Computed values

Within HSE06@PBE, a nanosheet of α-plumbous oxide (1 layer thick) is found to have an ionization energy of 5.44 eV.
The (010) surface of InAlN2 (Cm) (5.0 Å film) was studied in BLYP+D3, where its ionization energy equals 4.79 eV.
Within PBE+D3(BJ), a nanosheet of GaAlZnP2I2 (remark: doubtful) is found to have an ionization energy of 5.38 eV.
The (11-20) surface of Cd4HgTe5 (R3m) (6.9 Å film) was studied in PW91, where its ionization energy equals 5.09 eV.